With optPBE-vdW, we obtain for Fe-site Zn (site 6 of 7) in MnFe7Pt3Ni3 (space group P4mm, #99) (14.3% Zn doping) a density of electronic states g(E) within roughly 0.4 eV on either side of the Fermi level of 0.911 states/eV per atom, a degree of spin polarisation around EF of -37.45 %, a net magnetic moment of the simulation cell (spin only) of 22.33 μ_B and a highest spin moment of any atom of 3.049 μ_B.
Calculations on the neutral C vacancy in Hf3GaC (space group Cmcm, #63) (30-site supercell, all Δμ = 0 relative to the elemental phases) with DFT-HSE06 (remark: doubtful: it includes the strain energy of another functional's geometry) yield a ΔEf of 3.0 eV.